Computed values

DFT (LDA) predicts that the (11-20) surface of CsICl2 (R-3m) (9.0 Å film) has a mean nearest-neighbour distance of 2.761 Å, a film thickness measured between the outermost atomic centers of 6.193 Å and a shortest interatomic contact of 2.527 Å. DFT-PBEsol gives the (100) monoclinic YNbO4 surface (P21, monoclinic) (5.1-Å-thick slab) a mean nearest-neighbour distance of 1.963 Å, a film thickness measured between the outermost atomic centers of 4.285 Å and a shortest interatomic contact of 1.811 Å. DFT-PBEsol gives the (010) surface of SnGeSeTe (R3m) (4.2 Å film) a mean nearest-neighbour distance of 2.657 Å, a film thickness measured between the outermost atomic centers of 2.099 Å and a shortest interatomic contact of 2.552 Å. DFT-PBEsol gives the (010) surface of PtAu3 (C2/m) (7.1 Å film) a mean nearest-neighbour distance of 2.742 Å, a film thickness measured between the outermost atomic centers of 5.653 Å and a shortest interatomic contact of 2.615 Å. DFT-PBE predicts that the (11-20) surface of RbLuOS (R3m) (7.4 Å film) has a mean nearest-neighbour distance of 2.388 Å, a film thickness measured between the outermost atomic centers of 8.331 Å and a shortest interatomic contact of 2.089 Å. DFT-PBE predicts that the (010) surface of In5GaAs6 (Cm) (6.5 Å film) has a mean nearest-neighbour distance of 2.607 Å, a film thickness measured between the outermost atomic centers of 4.920 Å and a shortest interatomic contact of 2.529 Å. r2SCAN+D3(BJ) predicts that a sheet of Mo4Se5S3 (Cm) (2 layers) has a mean nearest-neighbour distance of 2.452 Å, a vertical height h between the lowest and highest atoms of 9.852 Å and a mean interlayer spacing ⟨d⟩ of 6.442 Å. DFT (LDA) predicts that the (010) monoclinic In2Ga2AlAs5 surface (Cm, monoclinic) (6.1-Å-thick slab) has a mean nearest-neighbour distance of 2.467 Å, a film thickness measured between the outermost atomic centers of 4.744 Å and a shortest interatomic contact of 2.414 Å. DFT-PBEsol gives the (11-20) surface of TaNbN2 (P-6m2) (7.3 Å film) a mean nearest-neighbour distance of 2.128 Å, a film thickness measured between the outermost atomic centers of 5.692 Å and a shortest interatomic contact of 2.033 Å. DFT-PBE gives the (11-20) surface of IrAuIn4 (R-3m) (6.9 Å film) a mean nearest-neighbour distance of 2.744 Å, a film thickness measured between the outermost atomic centers of 5.084 Å and a shortest interatomic contact of 2.699 Å. PBE+D3(BJ) gives a 2D sheet of monoclinic Nb2O5 (P21/m, monoclinic) (1-layer-thick film) a mean nearest-neighbour distance of 1.838 Å, a vertical height h between the lowest and highest atoms of 7.645 Å, a unit-cell parameter a of 3.808 Å and a cell parameter along the b axis of 6.683 Å. DFT-r2SCAN predicts that the (111) cubic K2PtBr6 surface (Fm-3m, cubic) (17.3-Å-thick slab) has a mean nearest-neighbour distance of 2.723 Å, a film thickness measured between the outermost atomic centers of 14.84 Å and a shortest interatomic contact of 2.483 Å. DFT-PBE predicts that the (100) surface of TaNbO5 (Pmn21) (3.9 Å film) has a mean nearest-neighbour distance of 1.856 Å, a film thickness measured between the outermost atomic centers of 2.234 Å and a shortest interatomic contact of 1.827 Å. DFT-PBEsol gives the (11-20) surface of RhCo (P-6m2) (5.2 Å film) a mean nearest-neighbour distance of 2.434 Å, a film thickness measured between the outermost atomic centers of 3.928 Å and a shortest interatomic contact of 2.386 Å. DFT-PBE predicts that the (11-20) hexagonal SrIn2P2 surface (P63/mmc, hexagonal) (4.1-Å-thick slab) has a mean nearest-neighbour distance of 2.599 Å, a film thickness measured between the outermost atomic centers of 2.084 Å and a shortest interatomic contact of 2.509 Å. DFT-PBE gives a film, in (001) orientation, of PdAu2 (approximately 12 Å thick, with Cu on the outermost Au sites) a mean nearest-neighbour distance of 2.659 Å, a vertical height h between the lowest and highest atoms of 8.981 Å and a d_NN between a substituted site and the rest of the film of 2.564 Å. DFT-PBE predicts that the (100) surface of MgCd4S4Te (I-4m2) (6.4 Å film) has a mean nearest-neighbour distance of 2.527 Å, a film thickness measured between the outermost atomic centers of 5.085 Å and a shortest interatomic contact of 2.409 Å. PBE+D3(BJ) predicts that a 2D sheet of monoclinic GdYBr6 (C2, monoclinic) (2L) has a mean nearest-neighbour distance of 2.801 Å, a vertical height h between the lowest and highest atoms of 9.626 Å and a mean interlayer spacing ⟨d⟩ of 6.399 Å. r2SCAN+rVV10 predicts that a 2D sheet of tetragonal Ti2CTe2 (I4/mmm, tetragonal) (1-layer-thick film) has a mean nearest-neighbour distance of 2.376 Å, a vertical height h between the lowest and highest atoms of 3.893 Å and a unit-cell parameter a of 4.135 Å. DFT-PBE gives the (001) orthorhombic PdAg2 surface (Immm, orthorhombic) (8.6-Å-thick slab) a mean nearest-neighbour distance of 2.818 Å, a film thickness measured between the outermost atomic centers of 7.081 Å and a shortest interatomic contact of 2.810 Å. DFT-PBE predicts that the (10-11) surface of BaCd2Sb2 (P-3m1) (7.5 Å film) has a mean nearest-neighbour distance of 2.964 Å, a film thickness measured between the outermost atomic centers of 4.626 Å and a shortest interatomic contact of 2.802 Å. DFT-PBEsol predicts that a film, in (100) orientation, of Ba4Sr (thickness ≈ 11 Å, indexed as {210} in the underlying cubic cell, Ca substituted for the outermost Ba) has a mean nearest-neighbour distance of 4.039 Å, a vertical height h between the lowest and highest atoms of 8.749 Å and a d_NN between a substituted site and the rest of the film of 3.884 Å. DFT-PBEsol gives the (10-11) corundum-type Ga2O3 surface (4.1-Å-thick slab) a mean nearest-neighbour distance of 1.806 Å, a film thickness measured between the outermost atomic centers of 4.010 Å and a shortest interatomic contact of 1.758 Å. DFT-PBEsol predicts that the (110) alpha-Ta surface (11.6-Å-thick slab) has a mean nearest-neighbour distance of 2.781 Å, a film thickness measured between the outermost atomic centers of 9.085 Å and a shortest interatomic contact of 2.767 Å. DFT-PBEsol predicts that the (100) tetragonal SrHfO3 surface (I4/mcm, tetragonal) (8.6-Å-thick slab) has a mean nearest-neighbour distance of 2.107 Å, a film thickness measured between the outermost atomic centers of 7.619 Å and a shortest interatomic contact of 1.930 Å. DFT-PBEsol predicts that the (11-20) rhombohedral NiCu2Al surface (R-3m, rhombohedral) (5.2-Å-thick slab) has a mean nearest-neighbour distance of 2.407 Å, a film thickness measured between the outermost atomic centers of 4.234 Å and a shortest interatomic contact of 2.316 Å. DFT-PBEsol gives the (11-20) trigonal InGaNSb surface (P3m1, trigonal) (7.8-Å-thick slab) a mean nearest-neighbour distance of 2.132 Å, a film thickness measured between the outermost atomic centers of 7.335 Å and a shortest interatomic contact of 1.848 Å. DFT-PBE gives the (11-20) trigonal B2NP surface (P3m1, trigonal) (5.8-Å-thick slab) a mean nearest-neighbour distance of 1.571 Å, a film thickness measured between the outermost atomic centers of 5.445 Å and a shortest interatomic contact of 1.448 Å. DFT-PBE predicts that the (11-20) surface of TiSiC2 (P3m1) (6.4 Å film) has a mean nearest-neighbour distance of 1.884 Å, a film thickness measured between the outermost atomic centers of 5.013 Å and a shortest interatomic contact of 1.792 Å. PBE+D3(BJ) gives a 2D sheet of monoclinic Hf2ZrS6 (C2/m, monoclinic) (1-layer-thick film) a mean nearest-neighbour distance of 2.547 Å, a vertical height h between the lowest and highest atoms of 2.920 Å, a unit-cell parameter a of 3.628 Å and a cell parameter along the b axis of 18.84 Å. DFT-PBEsol gives the (111) fluorite-type CoSi2 surface (9.2-Å-thick slab) a mean nearest-neighbour distance of 2.292 Å, a film thickness measured between the outermost atomic centers of 7.542 Å and a shortest interatomic contact of 2.273 Å. DFT-r2SCAN gives the (110) cubic LiCdPtSn surface (F-43m, cubic) (9.2-Å-thick slab) a mean nearest-neighbour distance of 2.769 Å, a film thickness measured between the outermost atomic centers of 8.377 Å and a shortest interatomic contact of 2.657 Å.